formula; symmetry; functional; energy above competing phases [meV/atom]
trigonal Mg5Zn2As2Te4; P-3m1, trigonal; r2SCAN+rVV10; 20